| Crystal | Symmetry | Method | Result |
|---|---|---|---|
| Li<sub>2</sub>PuMo<sub>2</sub>O<sub>10</sub> | P-1, triclinic | r2SCAN+U | mean Bader effective charge Q<sub>B</sub> of Li 0.92 e; mean Bader effective charge Q<sub>B</sub> of Pu 2.82 e; mean Bader effective charge Q<sub>B</sub> of Mo 2.79 e; mean Bader effective charge Q<sub>B</sub> of O -1.02 e |
| CuPt<sub>4</sub>S<sub>8</sub> | R-3m, rhombohedral | r2SCAN | mean Bader effective charge Q<sub>B</sub> of Cu 0.62 e; mean Bader effective charge Q<sub>B</sub> of Pt 0.52 e; mean Bader effective charge Q<sub>B</sub> of S -0.33 e |
| Sr3Ca3As4P2 | P-62m | r2SCAN+rVV10 | mean Bader effective charge Q<sub>B</sub> of Sr 1.40 e; mean Bader effective charge Q<sub>B</sub> of Ca 1.42 e; mean Bader effective charge Q<sub>B</sub> of As -1.40 e; mean Bader effective charge Q<sub>B</sub> of P -1.43 e |
| Pb<sub>4</sub>Hf<sub>2</sub>Sb<sub>2</sub>O<sub>13</sub> | Imm2, orthorhombic | r2SCAN | mean Bader effective charge Q<sub>B</sub> of Pb 1.39 e; mean Bader effective charge Q<sub>B</sub> of Hf 2.74 e; mean Bader effective charge Q<sub>B</sub> of Sb 3.11 e; mean Bader effective charge Q<sub>B</sub> of O -1.33 e |
| Ag<sub>2</sub>C<sub>2</sub>O<sub>5</sub> | P1, triclinic | r2SCAN | mean Bader effective charge Q<sub>B</sub> of Ag 0.75 e; mean Bader effective charge Q<sub>B</sub> of C 2.32 e; mean Bader effective charge Q<sub>B</sub> of O -1.23 e |
| monoclinic Ca<sub>3</sub>SiO<sub>5</sub> | Cm, monoclinic | r2SCAN | mean Bader effective charge Q<sub>B</sub> of Ca 1.59 e; mean Bader effective charge Q<sub>B</sub> of Si 3.30 e; mean Bader effective charge Q<sub>B</sub> of O -1.61 e |
| Ca<sub>4</sub>Mg | C2/m, monoclinic | r2SCAN | mean Bader effective charge Q<sub>B</sub> of Ca 0.84 e; mean Bader effective charge Q<sub>B</sub> of Mg -3.37 e |
| BaSrAsBr | R3m, rhombohedral | r2SCAN+rVV10 | mean Bader effective charge Q<sub>B</sub> of Ba 1.35 e; mean Bader effective charge Q<sub>B</sub> of Sr 1.46 e; mean Bader effective charge Q<sub>B</sub> of As -1.94 e; mean Bader effective charge Q<sub>B</sub> of Br -0.87 e |
| YAg(SO<sub>4</sub>)<sub>2</sub> | P2<sub>1</sub>/m, monoclinic | r2SCAN | mean Bader effective charge Q<sub>B</sub> of Ag 0.79 e; mean Bader effective charge Q<sub>B</sub> of Y 2.37 e; mean Bader effective charge Q<sub>B</sub> of S 4.09 e; mean Bader effective charge Q<sub>B</sub> of O -1.42 e |
| CeTcMnSi<sub>2</sub> | I-4m2, tetragonal | r2SCAN | mean Bader effective charge Q<sub>B</sub> of Ce 1.49 e; mean Bader effective charge Q<sub>B</sub> of Tc -0.59 e; mean Bader effective charge Q<sub>B</sub> of Mn 0.37 e; mean Bader effective charge Q<sub>B</sub> of Si -0.63 e |
| W<sub>2</sub>Ni<sub>6</sub>Ru | C2/m, monoclinic | r2SCAN | mean Bader effective charge Q<sub>B</sub> of W 0.78 e; mean Bader effective charge Q<sub>B</sub> of Ni -0.18 e; mean Bader effective charge Q<sub>B</sub> of Ru -0.46 e |
| LaPO<sub>4</sub> | Pnma, orthorhombic | r2SCAN | mean Bader effective charge Q<sub>B</sub> of La 2.32 e; mean Bader effective charge Q<sub>B</sub> of P 3.88 e; mean Bader effective charge Q<sub>B</sub> of O -1.55 e |
| Na<sub>3</sub>Cr<sub>2</sub>H<sub>9</sub> | P-3m1, trigonal | r2SCAN | mean Bader effective charge Q<sub>B</sub> of Na 0.87 e; mean Bader effective charge Q<sub>B</sub> of Cr 1.20 e; mean Bader effective charge Q<sub>B</sub> of H -0.55 e |
| NiPdF<sub>6</sub> | Fm-3m, cubic | r2SCAN+U | mean Bader effective charge Q<sub>B</sub> of Ni 1.63 e; mean Bader effective charge Q<sub>B</sub> of Pd 1.98 e; mean Bader effective charge Q<sub>B</sub> of F -0.60 e |
| CuP<sub>2</sub>O<sub>6</sub> | C2/c, monoclinic | r2SCAN | mean Bader effective charge Q<sub>B</sub> of Cu 1.37 e; mean Bader effective charge Q<sub>B</sub> of P 3.89 e; mean Bader effective charge Q<sub>B</sub> of O -1.52 e |
| FeV<sub>3</sub>O<sub>8</sub> | Cm, monoclinic | r2SCAN+U | mean Bader effective charge Q<sub>B</sub> of Fe 1.95 e; mean Bader effective charge Q<sub>B</sub> of V 2.26 e; mean Bader effective charge Q<sub>B</sub> of O -1.09 e |
| LiTl<sub>2</sub>NbS<sub>4</sub> | Fddd, orthorhombic | r2SCAN+rVV10 | mean Bader effective charge Q<sub>B</sub> of Li 0.88 e; mean Bader effective charge Q<sub>B</sub> of Tl 0.65 e; mean Bader effective charge Q<sub>B</sub> of Nb 1.86 e; mean Bader effective charge Q<sub>B</sub> of S -1.01 e |
| potassium uranium bromide (K2UBr5) | Pnma, #62 | r2SCAN+U | mean Bader effective charge Q<sub>B</sub> of K 0.86 e; mean Bader effective charge Q<sub>B</sub> of U 2.03 e; mean Bader effective charge Q<sub>B</sub> of Br -0.75 e |
| YZr<sub>3</sub> | P6<sub>3</sub>/mmc, hexagonal | r2SCAN | mean Bader effective charge Q<sub>B</sub> of Y 1.13 e; mean Bader effective charge Q<sub>B</sub> of Zr -0.38 e |
| LiSrY<sub>2</sub>(BO<sub>3</sub>)<sub>3</sub> | P321, trigonal | r2SCAN | mean Bader effective charge Q<sub>B</sub> of Li 0.90 e; mean Bader effective charge Q<sub>B</sub> of Sr 1.66 e; mean Bader effective charge Q<sub>B</sub> of Y 2.30 e; mean Bader effective charge Q<sub>B</sub> of B 2.41 e; mean Bader effective charge Q<sub>B</sub> of O -1.60 e |
| Be<sub>2</sub>CoF<sub>6</sub> | C2/c, monoclinic | r2SCAN+U | mean Bader effective charge Q<sub>B</sub> of Be 1.79 e; mean Bader effective charge Q<sub>B</sub> of Co 1.58 e; mean Bader effective charge Q<sub>B</sub> of F -0.86 e |
| TaV6Mo5 | Cmmm | r2SCAN | mean Bader effective charge Q<sub>B</sub> of Ta -0.04 e; mean Bader effective charge Q<sub>B</sub> of V 0.58 e; mean Bader effective charge Q<sub>B</sub> of Mo -0.69 e |
| sodium uranium iodide (Na2UI6) | R-3, #148 | r2SCAN+rVV10 | mean Bader effective charge Q<sub>B</sub> of Na 0.86 e; mean Bader effective charge Q<sub>B</sub> of U 2.00 e; mean Bader effective charge Q<sub>B</sub> of I -0.62 e |
| MgCd<sub>3</sub>O<sub>4</sub> | P-43m, cubic | r2SCAN | mean Bader effective charge Q<sub>B</sub> of Mg 1.74 e; mean Bader effective charge Q<sub>B</sub> of Cd 1.18 e; mean Bader effective charge Q<sub>B</sub> of O -1.32 e |
| Y<sub>2</sub>ScPd<sub>9</sub> | P4/mmm, tetragonal | r2SCAN | mean Bader effective charge Q<sub>B</sub> of Y 1.73 e; mean Bader effective charge Q<sub>B</sub> of Sc 1.67 e; mean Bader effective charge Q<sub>B</sub> of Pd -0.57 e |
| MnFe5Ge3 | P-31m | r2SCAN | mean Bader effective charge Q<sub>B</sub> of Mn 0.49 e; mean Bader effective charge Q<sub>B</sub> of Fe 0.15 e; mean Bader effective charge Q<sub>B</sub> of Ge -0.41 e |
| Sr<sub>2</sub>MgNiSn<sub>6</sub> | P-3m1, trigonal | r2SCAN | mean Bader effective charge Q<sub>B</sub> of Sr 1.37 e; mean Bader effective charge Q<sub>B</sub> of Mg 1.51 e; mean Bader effective charge Q<sub>B</sub> of Ni -0.44 e; mean Bader effective charge Q<sub>B</sub> of Sn -0.64 e |
| La<sub>2</sub>Cu<sub>7</sub>Zn<sub>2</sub>Al | P2/m, monoclinic | r2SCAN | mean Bader effective charge Q<sub>B</sub> of La 1.43 e; mean Bader effective charge Q<sub>B</sub> of Cu -0.47 e; mean Bader effective charge Q<sub>B</sub> of Zn -0.23 e; mean Bader effective charge Q<sub>B</sub> of Al 0.89 e |
| Na2VOF5 | P1 | r2SCAN | mean Bader effective charge Q<sub>B</sub> of Na 0.91 e; mean Bader effective charge Q<sub>B</sub> of V 2.51 e; mean Bader effective charge Q<sub>B</sub> of O -0.80 e; mean Bader effective charge Q<sub>B</sub> of F -0.71 e |
| Ba<sub>4</sub>LuRe<sub>2</sub>O<sub>12</sub> | R-3m, rhombohedral | r2SCAN | mean Bader effective charge Q<sub>B</sub> of Ba 1.62 e; mean Bader effective charge Q<sub>B</sub> of Lu 2.17 e; mean Bader effective charge Q<sub>B</sub> of Re 2.96 e; mean Bader effective charge Q<sub>B</sub> of O -1.21 e |
| Cu<sub>5</sub>AgAu<sub>6</sub> | Immm, orthorhombic | r2SCAN | mean Bader effective charge Q<sub>B</sub> of Cu 0.36 e; mean Bader effective charge Q<sub>B</sub> of Ag 0.18 e; mean Bader effective charge Q<sub>B</sub> of Au -0.33 e |
| GeNb<sub>2</sub>Se<sub>6</sub> | C2/m, monoclinic | r2SCAN+rVV10 | mean Bader effective charge Q<sub>B</sub> of Ge 0.53 e; mean Bader effective charge Q<sub>B</sub> of Nb 1.66 e; mean Bader effective charge Q<sub>B</sub> of Se -0.64 e |